DFT results

hybrid DFT (HSE06) run on MnCuF4 in P21/c finished: computed band gap = 3.12 eV